Computed values

O on Te's site beside O on Te's site in the same plane in free-standing monolayer 2H-MoTe2 | HSE06 (remark: not checked against measurements) | E_bind for neutral pair from neutral constituents (positive means attraction): -0.15 eV
Te on S's site beside a vacancy of S in the same plane in free-standing monolayer 2H-MoS2 | r2SCAN+rVV10 (remark: not checked against measurements) | E_bind for neutral pair from neutral constituents (positive means attraction): 0.04 eV
Mn on W's site beside O on Se's site in free-standing monolayer 2H-WSe2 | HSE06 (remark: not checked against measurements) | E_bind for neutral pair from neutral constituents (positive means attraction): 0.24 eV